DFT results

formula, space group, case, method, theoretical band gap [eV], expt.
SiC, P3m1, +1% uniaxial strain along [0001], GW (G0W0 from PBE), 2.55, "unstrained SiC (4H, P63mc): band gap = 3.23 eV (indirect)"